Crystal & Space group & System & Method & Remark & Result \\
\hline
bixbyite In₂O₃ & - & Mg-on-In substitution adjacent to a N-on-O substitution, charge +2, spin 1, on the In site with 6 O at a mean 2.19 Å, about C1 symmetry, nucleus: O with 1 N at 1.26 Å and 1 Mg at 2.16 Å, 1.26 Å from the atom with the most spin & DFT-HSE06 & - & p-orbital spin population in the atom's PAW sphere 0.446 electrons \\
amorphous 1:3:6 indium-gallium-zinc oxide & - & O atom (bonded to 2 Ga and 1 Zn; 3.29 Å from the defect) at an O vacancy holding one H (charge +1; as H on metal; the missing O was bonded to 2 Ga and 2 Zn; nearest metals Zn at 1.8 Å, Ga at 1.9 Å, Ga at 2.4 Å, Zn at 2.4 Å and Ga at 3.5 Å) & LAK on r2SCAN geometries & such values missed their lab check; a learned potential made the glass & ¹⁷O quadrupole coupling constant (C_Q) 4.34 MHz \\
Ge(OGeH₃)₂(GeH₃)-GeH₃ + HF₂⁻ in water, Ge-Ge bond cleavage (cluster model of native-oxide-capped germanium) & - & 3 further explicit waters, etchant at 1 mol/L, direct path with no adduct & ωB97M-V/C-PCM//B3LYP-D4 & this method missed its lab check; the change with temperature is unreliable; ωB97M-V's barriers for Ge and SiGe are far above those from measured etch rates & log₁₀(k_TST/s⁻¹) per bond (80 °C, [etchant] = 1 M) -5.7 \\
Si(100)(2×1) with 0.5 ML NH₂ and 0.5 ML H paired on each dimer, with NH₂ confined to one side of the row & - & surface N atom (bonded to 2 H and Si, and to Si of the adsorbate; 0.1 Å above the adsorbate-free surface's top heavy atom) beside intact adsorbed SiF4, coverage 0.85 per nm² & PBEsol ΔSCF on r2SCAN+rVV10 geometries & its lab check passed, but had no case like this & binding energy E_b of the nitrogen 1s level with respect to the vacuum level of the surface without adsorbates (calibrated to one measured line) 403.78 eV \\
bilayer of GaSe-type Ga2SSe (S-Ga-Ga-Se from the bottom) on SnS2 in AbC AbbA stacking & - & sites lettered from the bottom, anions in capitals, strained to a common lattice & r2SCAN+rVV10 & not checked against measurements & highest valence-band energy minus the top-side vacuum energy, at 0.21 of the way from the Γ point to the K point -6.079 eV; contribution of layer 1 from the bottom to the valence band maximum 8 %; contribution of layer 2 from the bottom to the valence band maximum 92 %; E_CBM(M) − E_vac (top side) -4.935 eV; contribution of layer 1 from the bottom to the conduction band minimum 98 %; contribution of layer 2 from the bottom to the conduction band minimum 2 % \\
cleavage of the Si-H bond of SiH(GeH₃)₂-H (a cluster model of SiGe) by OH⁻ with N(CH₃)₄⁺ in aqueous solution & - & 3 further explicit waters, etchant at 1 mol/L, its parts already together, associative path & PBE0-D3(BJ)/SMD//B3LYP-D4 & this method missed its lab check; rough, as its top isn't a saddle & Gibbs free energy barrier at 25 °C (largest rise from the reactants or any preceding minimum) 67.1 kJ/mol; log10 of the Eyring rate constant per bond (s⁻¹) at 25 °C and 1 M preassociated etchant 1.0 \\
amorphous 1:4:1 indium-gallium-zinc oxide & - & defect-free, quenched sample 3 & HSE06 ΔSCF on r2SCAN geometries & such values missed their lab check; a learned potential made the glass & shift of the mean ΔBE (O 1s − In 3d) from its value in crystalline In₂O₃ 0.18 eV; shift in the mean binding-energy separation (O 1s minus Ga 2p) with respect to crystalline β-Ga₂O₃ -0.14 eV; shift of the mean ΔBE (O 1s − Zn 2p) from its value in crystalline ZnO -0.18 eV \\
Ge–Ge scission by F⁻ in aqueous media (germanium modeled as the Ge(OH)₂F–GeH₃ cluster) & - & 3 further explicit waters, etchant at 1 mol/L, associative path & r2SCAN-D4/SMD//B3LYP-D4 & this method missed its lab check & Gibbs free energy of intermediate 3 (bond cleaved, new group on the central atom) relative to the separated reactants at 25 °C 96.5 kJ/mol; ΔG(TS4) vs. separated reactants (2 H transfers, 25 °C) 103.3 kJ/mol; relative Gibbs energy of the post-reaction complex (25 °C, separated reactants as zero) -11.3 kJ/mol \\
fluorinated anatase TiO2(101), with 5.2 terminal F and 5.2 bridging F per nm² & - & recoil ejection of TiF from the surface, kick along the outward normal to the group TiF as a whole with ligands that it shared with its neighbours, which has 5 Ti-O and 1 F-Ti bonds to the surface and whose Ti lies 2.80 Å below the highest atom, 1.16 nm² cell at 0 K & DFT-r2SCAN & - & mean partial charge from Bader analysis on the titanium attached to it before momentum transfer 2.34 e \\
Ni(111) (clean surface) & - & ordered monolayer of the carboxylic acid C12H25NO2 (R-COOH → RCOO* + ½ H2, R = 11-aminoundecyl), 4.81 molecules per nm², 1 per cell & rev-vdW-DF2 & this kind of calculation missed its lab check & film thickness from the topmost atom of the uncoated substrate to the topmost atom of the monolayer, ignoring hydrogen 15.3 Å \\
amorphous In-Ga oxide (In:Ga = 1:2) & - & O atom (neighbours Ga at 1.85 Å (which has 5 O), Ga at 1.89 Å (5 O), In at 2.28 Å (5 O)), defect-free, quenched sample 3, 1 eV broadening, energy scale calibrated to ZnO's measured peak & r2SCAN with a full core hole & not checked against measurements; a learned potential made the glass & O K-edge absorption cross section at the 1st of 4 peaks 1.03 Mb; O K-edge XANES peak height (absolute cross section, 2nd of 4 peaks) 1.41 Mb; O K-edge absorption cross section at the 3rd of 4 peaks 0.74 Mb; σ_peak (O K-edge, peak 4 of 4) 0.47 Mb \\
gas-phase dissociative electron attachment e⁻ + Se(NH2)(NEt2) → Se(NH2) + NEt2⁻ & - & - & CCSD(T)//ωB97X-D3(BJ) & not checked against measurements & 0 K thermochemical limit for the reaction 1.28 eV \\
trigonal Al₃Ni₂ & P3̄m1 & vacancy-mediated Ca diffusion, on Ni's site, paired with a vacancy of Ni & RPBE on r2SCAN geometries & the same calculation in r2SCAN missed its lab check; an upper bound & E_a for diffusion at constant c_v 0.67 eV \\
ordered Hf₀.₅Zr₀.₅O₂ & Pc & F-on-O substitution adjacent to a Mg-on-Hf substitution, polar orthorhombic phase, Hf and Zr in alternate (001) planes, charge 0, spin 1/2, on the O site with 1 Hf and 2 Zr at a mean 2.11 Å, about C1 symmetry, nucleus: Zr with 7 O at 2.01 to 2.27 Å, 2.27 Å from the atom with the most spin & DFT-HSE06 & this charge is never the stable one; the isotropic part is numerically unsure by about 3 MHz; the isotropic part lacks core polarization & ⁹¹Zr isotropic hyperfine coupling constant 8.69 MHz \\
a-GaZnO (Ga:Zn = 1:2) & - & Zn atom (with a share of the trapped electrons; neighbours O at 1.92, 2.02 and 2.26 Å; nearest metal Ga at 2.38 Å; 4.93 Å from the defect) at an O vacancy holding one H (charge -1; as H on metal; the missing O was bonded to 1 Ga and 2 Zn; nearest metals Zn at 1.3 Å, Zn at 2.0 Å, Ga at 2.7 Å, Ga at 3.2 Å and Ga at 3.4 Å) & r2SCAN ΔSCF & not checked against measurements; a learned potential made the glass; metals trap two of the electrons, and in HSE06 such forms are almost never as stable as charge +1; without the cell's charged background, about 0.2 eV higher per unit of positive charge & XPS chemical shift ΔE_b of the Zn 2p level relative to its mean in the defect-free film -0.21 eV \\
amorphous 4:1:1 indium-gallium-zinc oxide & - & O atom (bonded to 2 In, 1 Ga and 1 Zn; 2.92 Å from the defect) at interstitial H (charge -1; as H on metal; nearest metals Ga at 1.6 Å, In at 2.8 Å, In at 3.1 Å, In at 3.3 Å and Ga at 3.3 Å) & DFT-r2SCAN & not checked against measurements; a learned potential made the glass; usually not the lowest form at this charge; without the cell's charged background, about 0.2 eV higher per unit of positive charge; with the core hole its sign may differ & ΔE_B(O 1s, initial state) with respect to the pristine-film O average -0.09 eV; initial-state chemical shift of the O 1s XPS binding energy from the same atom's defect-free value -0.44 eV \\